First-principles data

low-density non-crystalline InGaZnO4 (mass density 5.53 g/cm³), mean spectrum of 8 random O atoms, pristine, quenched model 2, 1 eV broadening, energies calibrated against the measured ZnO peak by r2SCAN with a full core hole (remark: not checked against measurements; a learned potential made the glass) -> cross section at the 1st of 2 maxima in the O K-edge NEXAFS spectrum 0.93 Mb, cross section at the 2nd of 2 maxima in the O K-edge NEXAFS 0.40 Mb